crystal & space group & case & theory & result \\
\hline
La$_2$NiPt & Amm2 & - & r2SCAN, with faces that a learned potential relaxed and DFT didn't & formation energy of a 5 nm particle, from slabs that a learned potential relaxed and DFT didn't -0.540 eV per atom \\
ordered CdSe$_{0.8}$S$_{0.2}$ & P3m1 & Sb-for-S substitution & the study of a defect (r2SCAN+rVV10, along one configuration coordinate) & width of the defect's emission band at half its height, at 300 K 0.31 eV; defect's Huang-Rhys factor 14.7 \\
CsSb2F7 & C2/c & - & G₀W₀@r2SCAN (with r2SCAN's spin-orbit coupling added) & calculated least direct gap by G0W0 with spin-orbit coupling 7.52 eV; calculated excess of the least direct gap over the band gap by G0W0 with spin-orbit coupling 0.06 eV \\
TiRhSn & F-43m & (100) surface & r2SCAN meta-GGA & surface energy 1.4 J/m2 \\